Q: What does r²SCAN+D3(BJ) give for FeTeCl₇ (space group No. 1) (external pressure of 2 GPa)?
A: The net moment is 0.56 μB per atom.

Q: What does vdW-DF-C09 give for stannite-type CuMn2InSe4 (space group I-42m) (+0.5% uniaxial strain along [110])?
A: The net moment is 0.00 μB per atom.

Q: What does DFT-PBEsol give for RuNi2Pt2Pd (space group P4/mmm) (-1% biaxial strain in the (001) plane)?
A: The net moment is 0.23 μB per atom.

Task: estimate the DFT-HSE06 result for Fe₆GaTl (space group No. 123) ((001) plane strained biaxially by -1.5%).
Answer: net moment 2.06 μB per atom

Task: estimate the WC result for UPt (space group Cmcm) (remark: doubtful: a label or description may not fit the structure that was computed).
Answer: net moment 0.44 μB per atom
In the lab, it shows a saturation moment per atom of 0.113 μB (CrB type).

Task: estimate the r²SCAN+rVV10 result for CrBO₄ (space group No. 82).
Answer: net moment 0.17 μB per atom

Q: What does rev-vdW-DF2 give for Sr₂FeO₃Cl (space group No. 129) (constrained to the Ca₂FeO₃Cl lattice)?
A: The net moment is 0.59 μB per atom.

Q: What does N12 give for ordered Zr₀.₅Ti₀.₅Co (space group No. 225) ((111) plane strained biaxially by -0.8%)?
A: The net moment is 0.25 μB per atom.

Q: What does DFT-HSE06 give for CoTiRhSe₄ (space group No. 8)?
A: The net moment is 0.29 μB per atom.

Task: estimate the DFT-r2SCAN result for Cu₂GaMnSe₄ (space group No. 42).
Answer: net moment 0.50 μB per atom

Q: What does DFT-HSE06 give for RuCoCuAl (space group No. 99) (under +1.5% shear between [001] and [110]) (remark: doubtful: the cells may be in different spin or electronic states, so their differences needn't come from the stated change)?
A: The net moment is 0.63 μB per atom.

Task: estimate the DFT-PBEsol result for CaVIrGe2 (space group I-4m2).
Answer: net moment 0.13 μB per atom

Task: estimate the AM05 result for BaCrS₂ (space group No. 129) (all spins aligned parallel).
Answer: net moment 0.99 μB per atom

Task: estimate the DFT-PBEsol result for DyZnSi (space group P-6m2).
Answer: net moment 1.62 μB per atom

Task: estimate the AM05 result for MnFe₂PtNi₂ (space group No. 10).
Answer: net moment 1.64 μB per atom

Q: What does LDA (VWN) give for Fe₆AlGe (space group No. 187) (AFM, alternating (0001) planes)?
A: The net moment is 0.00 μB per atom.

Task: estimate the DFT-PBEsol result for CaEuFe₄Si₄ (space group No. 65) (-3% biaxial (010) strain at constant perpendicular cell length).
Answer: net moment 0.93 μB per atom

Q: What does DFT-r2SCAN give for Ru₄CoNi₃ (space group No. 44) (external pressure of 20 GPa)?
A: The net moment is 0.18 μB per atom.

Task: estimate the DFT-HSE06 result for MnS (space group No. 136) (external pressure of 7.5 GPa).
Answer: net moment 0.00 μB per atom

Task: estimate the DFT-r2SCAN result for B2 CoSi (AFM, alternating (110) planes).
Answer: net moment 0.00 μB per atom

Q: What does HSE12s give for EuSrTi2O6 (space group I-42m)?
A: The net moment is 0.70 μB per atom.

Q: What does WC give for Rb4MoS4 (space group P-43m) (+3.6% shear strain between [110] and [001])?
A: The net moment is 0.22 μB per atom.

Q: What does rSCAN give for MnCu₄Al₅ (space group No. 123) (constrained to the MnCu₄Zn₅ lattice)?
A: The net moment is 0.28 μB per atom.

Q: What does r²SCAN+SOC give for Co4PdCu (space group P-6)?
A: The net moment is 1.28 μB per atom.

Q: What does DFT-PBEsol give for V₂FeCu₅ (space group No. 115)?
A: The net moment is 0.09 μB per atom.

Task: estimate the LDA (VWN) result for A15 V3Ga (space group Pm-3n) (remark: doubtful).
Answer: net moment 0.00 μB per atom

Q: What does optB86b-vdW give for FeCo2PtNi4 (space group Pmmm)?
A: The net moment is 1.12 μB per atom.

Task: estimate the DFT-r2SCAN result for Rb₂MnF₆ (space group No. 186) (magnetic ordering: ferromagnetic).
Answer: net moment 0.33 μB per atom

Task: estimate the DFT-PBEsol result for Y₂Mo₂O₇ pyrochlore (-0.8% strain applied along the [001] axis).
Answer: net moment 0.36 μB per atom

Q: What does r²SCAN+D3(BJ)-ATM give for VWS3Se (space group P3m1)?
A: The net moment is 0.16 μB per atom.

Task: estimate the r²SCAN+rVV10 result for SrCaCo₄O₄ (space group No. 97).
Answer: net moment 0.81 μB per atom

Q: What does optB88-vdW give for MoCu₃ (space group No. 223)?
A: The net moment is 0.66 μB per atom.